barium chloroarsenate apatite | r2SCAN | average net Bader charge per Ba atom: 1.66 e | average net Bader charge per As atom: 2.77 e | average net Bader charge per O atom: -1.31 e | average net Bader charge per Cl atom: -0.82 e
monoclinic Sc₄IrSb (space group P2₁/m) | r2SCAN | total spin moment M_spin with spin–orbit coupling (SOC): 1.16 μB per formula unit
orthorhombic EuNiIn₂ (space group Cmcm) | r2SCAN+U | site-averaged Eu spin moment (incl. induced contributions): 7.21 μ_B
monoclinic Li₂SrNpF₈ (space group C2) | r2SCAN+U | spin splitting between the valence band edges: 2.07 eV | conduction band edge splitting ΔEc between spin channels: 0.88 eV
rhombohedral BaRhIr₂Ga₄ (space group R3̄m) | r2SCAN | (ρλ)_max (worst transport axis): 48.5 ×10⁻¹⁶ Ω m²
La2Ti4O11 (space group C2/c) | HSE06 | calculated minimum direct band gap: 4.91 eV | calculated Eg^SOC: 4.87 eV
cubic Sr₂Mg₆RhIr (space group Fm3̄m) | r2SCAN | Sr-4d N(EF) per eV per Sr atom: 0.87 | Rh-4d N(EF) per eV per Rh atom: 0.14 | Ir-5d N(EF) per eV per Ir atom: 0.11
Bi4SnS7 (space group Cm) | r2SCAN+rVV10 | K: 41.7 GPa
rhombohedral KNa₂Ag₃P₂ (space group R3̄m) | r2SCAN shifted to the HSE06 gap | n(0): 3.04 | optical permittivity ε_opt: 9.25 | n at 589 nm: 3.61 | birefringence Δn at long wavelengths: 0.390 | birefringence at 589 nm: 0.553 | direct absorption edge (α = 1 μm⁻¹): 1.25 eV
trigonal BiCdIrO₆ (space group P3̄1c) | r2SCAN | cell volume per atom: 13.2 Å^3/atom
rhombohedral ordered Hg₀.₂Cd₀.₈S (space group R3m) | r2SCAN + SOC | valence-band spin-splitting energy: 7 meV | spin-splitting coefficient αVB: 0.33 eV Å | spin-orbit-induced spin splitting in the conduction band: 0.00 meV | spin-splitting coefficient αCB: 0.11 eV Å
monoclinic Rb₃Sc₂PuS₆ (space group C2/m) | HSE06 | calculated band-gap energy: 2.16 eV